Simulation summary

Crystal	Case	Functional	Remark	Mean E_seg per solute from the lowest-energy site in bulk Mo, negative if bound [eV]
C at an asymmetric GB (Σ75, misorientation angle 52.2°, planes (3 -4 0)/(2 -11 10)) in Mo (bcc)	putative ground state, 1.34 solutes/nm²	PBEsol	not checked against measurements	-2.31